Calculations on GeSiCSn (space group P3m1) with r²SCAN yield a DOS near EF (about ±0.2 eV) of 0.041 states/eV per atom.